First-principles data

Compound & Case & Functional & Remark & Result \\
\hline
SiH4(ads) on clean Cu(110) & coverage 0.93 per nm², reacted: split into SiH3 (on Cu) and H (on Cu), 1 Si-H bond opened & RPBE & the same calculation in r2SCAN+rVV10 missed its lab check; other products may be lower & reactive adsorption energy from the gas (negative if exothermic) -0.49 eV \\
Cu substituting for one Al atom in the top layer of Al/Sc-terminated Al3Sc(111) & - & BEEF-vdW on rescaled rev-vdW-DF2 geometries & the same calculation in rev-vdW-DF2 missed its lab check on pure metals & substitution energy (Cu taken from solid Cu, Al returned to solid Al) 0.50 eV; segregation energy (from the like site 4.9 Å deep, negative if this site is favored) 0.22 eV \\
single interstitial Ru atom in a-La2Si2O7 & net charge +1, Fermi energy at midgap, cell average over ground-state sites & DD-PBE0 on r²SCAN geometries & not checked against measurements; a learned potential made the glass & solution energy (against a free Ru atom) -2.75 eV \\
Cu_4 cluster on a 1T-HfS2 monolayer & unreacted with the surface & PBEsol & the same calculation in r2SCAN+rVV10 missed its lab check; the flat form isn't level & energy of the heaped or upright form less the flat-lying form -0.63 eV \\